Computed values

## bixbyite In₂O₃ in Ia-3, complex of zinc at the indium position and magnesium at the indium position, in its lowest form at each charge
DD-r²SCAN results
remark: the pair may not be bound; not checked against measurements
lowest eigenvalue of the elastic dipole tensor in charge state -2, with the Fermi level at the VBM (positive for lattice expansion): -7.5 eV
intermediate principal value of the force dipole tensor (elastic dipole, positive for dilation of the crystal) in the -2 charge state, EF at the valence band top: -6.8 eV
highest principal component of the elastic dipole tensor, P_max (charge state -2, Fermi level at the valence band maximum, positive for expansion of the host): -6.3 eV

## θ-Al2O3 in C2/m, N on O's site next to interstitial H, in its lowest form at each charge
HSE06 results
remark: the pair may not be bound; not checked against measurements
lowest eigenvalue of the elastic dipole tensor in charge state +2, with the Fermi level at the VBM (positive for lattice expansion): -6.7 eV
intermediate principal value of the force dipole tensor (elastic dipole, positive for dilation of the crystal) in the +2 charge state, EF at the valence band top: 11.0 eV
highest principal component of the elastic dipole tensor, P_max (charge state +2, Fermi level at the valence band maximum, positive for expansion of the host): 16.2 eV

## diamond cubic Si in Fd-3m, complex of substitutional sulfur and substitutional carbon, in its lowest form at each charge
r2SCAN results
lowest eigenvalue of the elastic dipole tensor in charge state 0 (positive for lattice expansion): -18.5 eV
intermediate eigenvalue of the elastic dipole tensor in charge state 0 (positive for lattice expansion): -18.5 eV
largest eigenvalue of the defect force-dipole tensor at charge 0 (positive when the defect expands the lattice): 3.4 eV

## low quartz (SiO₂), complex of magnesium at the silicon position and boron at the silicon position, in its lowest form at each charge
DD-r²SCAN results
remark: the supercell may bias an open shell's anisotropy; not checked against measurements
lowest eigenvalue of the elastic dipole tensor in charge state -2, with the Fermi level at the VBM (positive for lattice expansion): -3.2 eV
intermediate principal value of the force dipole tensor (elastic dipole, positive for dilation of the crystal) in the -2 charge state, EF at the valence band top: 0.2 eV
highest principal component of the elastic dipole tensor, P_max (charge state -2, Fermi level at the valence band maximum, positive for expansion of the host): 6.5 eV

## monoclinic HfO₂ in P2₁/c, complex of titanium at the hafnium position and indium at the hafnium position, in its lowest form at each charge
HSE06 results
remark: not checked against measurements
lowest eigenvalue of the elastic dipole tensor in charge state -1, with the Fermi level at the VBM (positive for lattice expansion): -6.4 eV
intermediate principal value of the force dipole tensor (elastic dipole, positive for dilation of the crystal) in the -1 charge state, EF at the valence band top: -1.6 eV
highest principal component of the elastic dipole tensor, P_max (charge state -1, Fermi level at the valence band maximum, positive for expansion of the host): 1.3 eV

## zincblende InP, complex of phosphorus on the indium site and carbon at the phosphorus position, in its lowest form at each charge
HSE06 results
lowest eigenvalue of the elastic dipole tensor in charge state +1, with the Fermi level at the VBM (positive for lattice expansion): -20.2 eV
intermediate principal value of the force dipole tensor (elastic dipole, positive for dilation of the crystal) in the +1 charge state, EF at the valence band top: -17.2 eV
highest principal component of the elastic dipole tensor, P_max (charge state +1, Fermi level at the valence band maximum, positive for expansion of the host): -17.2 eV

## hexagonal La2O3 in P-3m1, Si on La's site next to Sr on La's site, in its lowest form at each charge
DD-r²SCAN results
remark: not checked against measurements
lowest eigenvalue of the elastic dipole tensor in charge state 0 (positive for lattice expansion): -12.3 eV
intermediate eigenvalue of the elastic dipole tensor in charge state 0 (positive for lattice expansion): -10.9 eV
largest eigenvalue of the defect force-dipole tensor at charge 0 (positive when the defect expands the lattice): 2.7 eV

## C in Fd-3m, oxygen-vacancy complex, in its lowest form at each charge
r2SCAN results
lowest eigenvalue of the elastic dipole tensor in charge state +1, with the Fermi level at the VBM (positive for lattice expansion): -5.2 eV
intermediate principal value of the force dipole tensor (elastic dipole, positive for dilation of the crystal) in the +1 charge state, EF at the valence band top: 4.1 eV
highest principal component of the elastic dipole tensor, P_max (charge state +1, Fermi level at the valence band maximum, positive for expansion of the host): 9.0 eV

## wurtzite GaN in P6₃mc, complex of phosphorus at the nitrogen position and cadmium at the gallium position, in its lowest form at each charge
HSE06 results
remark: not checked against measurements
lowest eigenvalue of the elastic dipole tensor in charge state 0 (positive for lattice expansion): 19.6 eV
intermediate eigenvalue of the elastic dipole tensor in charge state 0 (positive for lattice expansion): 29.0 eV
largest eigenvalue of the defect force-dipole tensor at charge 0 (positive when the defect expands the lattice): 30.0 eV

## anatase TiO₂ in I4₁/amd, interstitial gold, in the lowest form on its migration path
HSE06 results
remark: not checked against measurements
lowest eigenvalue of the elastic dipole tensor in charge state +3, with the Fermi level at the VBM (positive for lattice expansion): 15.6 eV
intermediate principal value of the force dipole tensor (elastic dipole, positive for dilation of the crystal) in the +3 charge state, EF at the valence band top: 22.9 eV
highest principal component of the elastic dipole tensor, P_max (charge state +3, Fermi level at the valence band maximum, positive for expansion of the host): 22.9 eV

## 4H-SiC, complex of gallium at the silicon position and boron at the silicon position, in its lowest form at each charge
DD-r²SCAN results
remark: not checked against measurements
lowest eigenvalue of the elastic dipole tensor in charge state 0 (positive for lattice expansion): -8.1 eV
intermediate eigenvalue of the elastic dipole tensor in charge state 0 (positive for lattice expansion): 1.1 eV
largest eigenvalue of the defect force-dipole tensor at charge 0 (positive when the defect expands the lattice): 2.3 eV

## β-Si₃N₄ in P6₃/m, complex of a nitrogen vacancy and hafnium at the silicon position, in its lowest form at each charge
DD-r²SCAN results
remark: the supercell may bias an open shell's anisotropy; not checked against measurements
lowest eigenvalue of the elastic dipole tensor in charge state 0 (positive for lattice expansion): 9.6 eV
intermediate eigenvalue of the elastic dipole tensor in charge state 0 (positive for lattice expansion): 11.3 eV
largest eigenvalue of the defect force-dipole tensor at charge 0 (positive when the defect expands the lattice): 12.2 eV

## δ-TiN, complex of a titanium vacancy and vanadium at the titanium position, in the lowest form on its migration path
PBEsol results
remark: a rival form or path lies close; not checked against measurements
P_min, lowest principal value of the elastic dipole tensor Pij (P > 0 for expansion): -9.0 eV
P2, elastic dipole tensor eigenvalue with P1 ≤ P2 ≤ P3 (positive for expansion): -8.9 eV
elastic dipole tensor, max. principal value (> 0 for expansion): -8.9 eV

## CsCl-type RuAl, phosphorus at the ruthenium position
r2SCAN results
remark: not checked against measurements
P_min, lowest principal value of the elastic dipole tensor Pij (P > 0 for expansion): 2.4 eV
P2, elastic dipole tensor eigenvalue with P1 ≤ P2 ≤ P3 (positive for expansion): 2.4 eV
elastic dipole tensor, max. principal value (> 0 for expansion): 3.0 eV

## ordered Hf₀.₅Zr₀.₅O₂ in Pc, complex of titanium at the hafnium position and aluminum at the hafnium position, an ordered alloy, in its lowest form at each charge
r2SCAN results
remark: the supercell may bias an open shell's anisotropy; not checked against measurements
lowest eigenvalue of the elastic dipole tensor in charge state -2, with the Fermi level at the VBM (positive for lattice expansion): -6.1 eV
intermediate principal value of the force dipole tensor (elastic dipole, positive for dilation of the crystal) in the -2 charge state, EF at the valence band top: 0.1 eV
highest principal component of the elastic dipole tensor, P_max (charge state -2, Fermi level at the valence band maximum, positive for expansion of the host): 5.5 eV

## hcp Co in P63/mmc, Au on Co's site next to a vacancy of Co, in the lowest form on its migration path
RPBE results
remark: a rival form or path lies close; this method missed its lab check
P_min, lowest principal value of the elastic dipole tensor Pij (P > 0 for expansion): 2.9 eV
P2, elastic dipole tensor eigenvalue with P1 ≤ P2 ≤ P3 (positive for expansion): 5.2 eV
elastic dipole tensor, max. principal value (> 0 for expansion): 7.4 eV

## wurtzite AlN, vanadium at the aluminum position, in its lowest form at each charge
DD-r²SCAN results
remark: not checked against measurements
lowest eigenvalue of the elastic dipole tensor in charge state 0 (positive for lattice expansion): 3.1 eV
intermediate eigenvalue of the elastic dipole tensor in charge state 0 (positive for lattice expansion): 6.3 eV
largest eigenvalue of the defect force-dipole tensor at charge 0 (positive when the defect expands the lattice): 6.3 eV

## monoclinic ZrO2 in P21/c, Nb on Zr's site next to Sr on Zr's site, in its lowest form at each charge
DD-r²SCAN results
remark: not checked against measurements
lowest eigenvalue of the elastic dipole tensor in charge state -1, with the Fermi level at the VBM (positive for lattice expansion): 7.4 eV
intermediate principal value of the force dipole tensor (elastic dipole, positive for dilation of the crystal) in the -1 charge state, EF at the valence band top: 10.4 eV
highest principal component of the elastic dipole tensor, P_max (charge state -1, Fermi level at the valence band maximum, positive for expansion of the host): 17.8 eV

## rhombohedral LaAlO₃, interstitial vanadium, in the lowest form on its migration path
HSE06 results
remark: rough, as the host's stress is far from linear; a rival form or path lies close; the supercell may bias an open shell's anisotropy; not checked against measurements
lowest eigenvalue of the elastic dipole tensor in charge state +2, with the Fermi level at the VBM (positive for lattice expansion): 16.8 eV
intermediate principal value of the force dipole tensor (elastic dipole, positive for dilation of the crystal) in the +2 charge state, EF at the valence band top: 20.7 eV
highest principal component of the elastic dipole tensor, P_max (charge state +2, Fermi level at the valence band maximum, positive for expansion of the host): 36.1 eV

## zincblende CdTe in F-43m, complex of a cadmium vacancy and chlorine at the tellurium position, in its lowest form at each charge
HSE06 results
remark: not checked against measurements
lowest eigenvalue of the elastic dipole tensor in charge state +1, with the Fermi level at the VBM (positive for lattice expansion): -4.1 eV
intermediate principal value of the force dipole tensor (elastic dipole, positive for dilation of the crystal) in the +1 charge state, EF at the valence band top: 0.1 eV
highest principal component of the elastic dipole tensor, P_max (charge state +1, Fermi level at the valence band maximum, positive for expansion of the host): 1.8 eV

## MgO in Fm-3m, complex of titanium at the magnesium position and fluorine at the oxygen position, in its lowest form at each charge
HSE06 results
remark: the pair may not be bound; the supercell may bias an open shell's anisotropy; not checked against measurements
lowest eigenvalue of the elastic dipole tensor in charge state +2, with the Fermi level at the VBM (positive for lattice expansion): 5.2 eV
intermediate principal value of the force dipole tensor (elastic dipole, positive for dilation of the crystal) in the +2 charge state, EF at the valence band top: 6.7 eV
highest principal component of the elastic dipole tensor, P_max (charge state +2, Fermi level at the valence band maximum, positive for expansion of the host): 7.1 eV

## rutile SnO₂ in P4₂/mnm, complex of a tin vacancy and antimony at the tin position, in its lowest form at each charge
r2SCAN results
remark: not checked against measurements
lowest eigenvalue of the elastic dipole tensor in charge state -3, with the Fermi level at the VBM (positive for lattice expansion): 4.7 eV
intermediate principal value of the force dipole tensor (elastic dipole, positive for dilation of the crystal) in the -3 charge state, EF at the valence band top: 8.0 eV
highest principal component of the elastic dipole tensor, P_max (charge state -3, Fermi level at the valence band maximum, positive for expansion of the host): 8.0 eV

## wurtzite ZnO in P63mc, Ag on Zn's site next to interstitial H, in its lowest form at each charge
DD-r²SCAN results
remark: not checked against measurements
lowest eigenvalue of the elastic dipole tensor in charge state +1, with the Fermi level at the VBM (positive for lattice expansion): 6.9 eV
intermediate principal value of the force dipole tensor (elastic dipole, positive for dilation of the crystal) in the +1 charge state, EF at the valence band top: 13.9 eV
highest principal component of the elastic dipole tensor, P_max (charge state +1, Fermi level at the valence band maximum, positive for expansion of the host): 16.6 eV

## alpha-quartz GeO₂ in P3₁21, complex of yttrium at the germanium position and aluminum at the germanium position, in its lowest form at each charge
DD-r²SCAN results
remark: not checked against measurements
lowest eigenvalue of the elastic dipole tensor in charge state 0 (positive for lattice expansion): -12.3 eV
intermediate eigenvalue of the elastic dipole tensor in charge state 0 (positive for lattice expansion): 7.4 eV
largest eigenvalue of the defect force-dipole tensor at charge 0 (positive when the defect expands the lattice): 12.3 eV

## c-BN, complex of a nitrogen vacancy and silicon at the boron position, in its lowest form at each charge
DD-r²SCAN results
remark: not checked against measurements
lowest eigenvalue of the elastic dipole tensor in charge state 0 (positive for lattice expansion): -13.5 eV
intermediate eigenvalue of the elastic dipole tensor in charge state 0 (positive for lattice expansion): 18.9 eV
largest eigenvalue of the defect force-dipole tensor at charge 0 (positive when the defect expands the lattice): 18.9 eV

## ZB GaAs, complex of tellurium at the arsenic position and arsenic on the gallium site, in its lowest form at each charge
r2SCAN results
lowest eigenvalue of the elastic dipole tensor in charge state +1, with the Fermi level at the VBM (positive for lattice expansion): 6.3 eV
intermediate principal value of the force dipole tensor (elastic dipole, positive for dilation of the crystal) in the +1 charge state, EF at the valence band top: 6.3 eV
highest principal component of the elastic dipole tensor, P_max (charge state +1, Fermi level at the valence band maximum, positive for expansion of the host): 10.8 eV

## zinc-blende ZnSe in F-43m, Al on Zn's site next to a vacancy of Zn, in its lowest form at each charge
r2SCAN results
remark: not checked against measurements
lowest eigenvalue of the elastic dipole tensor in charge state 0 (positive for lattice expansion): -6.9 eV
intermediate eigenvalue of the elastic dipole tensor in charge state 0 (positive for lattice expansion): -3.8 eV
largest eigenvalue of the defect force-dipole tensor at charge 0 (positive when the defect expands the lattice): -2.6 eV

## zircon-type HfSiO₄, complex of nitrogen at the oxygen position and nitrogen at the oxygen position, in its lowest form at each charge
HSE06 results
remark: the pair may not be bound; not checked against measurements
lowest eigenvalue of the elastic dipole tensor in charge state -2, with the Fermi level at the VBM (positive for lattice expansion): 8.1 eV
intermediate principal value of the force dipole tensor (elastic dipole, positive for dilation of the crystal) in the -2 charge state, EF at the valence band top: 9.3 eV
highest principal component of the elastic dipole tensor, P_max (charge state -2, Fermi level at the valence band maximum, positive for expansion of the host): 15.6 eV

## α-Ge, complex of interstitial fluorine and substitutional indium, in its lowest form at each charge
HSE06 results
lowest eigenvalue of the elastic dipole tensor in charge state 0 (positive for lattice expansion): 9.1 eV
intermediate eigenvalue of the elastic dipole tensor in charge state 0 (positive for lattice expansion): 10.1 eV
largest eigenvalue of the defect force-dipole tensor at charge 0 (positive when the defect expands the lattice): 16.3 eV

## sinoite (Si₂N₂O), interstitial molybdenum, in the lowest form on its migration path
HSE06 results
remark: a rival form or path lies close; the supercell may bias an open shell's anisotropy; not checked against measurements
lowest eigenvalue of the elastic dipole tensor in charge state +2, with the Fermi level at the VBM (positive for lattice expansion): -8.0 eV
intermediate principal value of the force dipole tensor (elastic dipole, positive for dilation of the crystal) in the +2 charge state, EF at the valence band top: -2.3 eV
highest principal component of the elastic dipole tensor, P_max (charge state +2, Fermi level at the valence band maximum, positive for expansion of the host): 3.5 eV

## cubic ZnTe, complex of phosphorus at the tellurium position and aluminum at the zinc position, in its lowest form at each charge
HSE06 results
remark: not checked against measurements
lowest eigenvalue of the elastic dipole tensor in charge state 0 (positive for lattice expansion): -6.1 eV
intermediate eigenvalue of the elastic dipole tensor in charge state 0 (positive for lattice expansion): -5.5 eV
largest eigenvalue of the defect force-dipole tensor at charge 0 (positive when the defect expands the lattice): -5.5 eV

## 3C-GaP, tin at the phosphorus position, in its lowest form at each charge
HSE06 results
remark: not checked against measurements
lowest eigenvalue of the elastic dipole tensor in charge state 0 (positive for lattice expansion): 4.7 eV
intermediate eigenvalue of the elastic dipole tensor in charge state 0 (positive for lattice expansion): 10.7 eV
largest eigenvalue of the defect force-dipole tensor at charge 0 (positive when the defect expands the lattice): 10.7 eV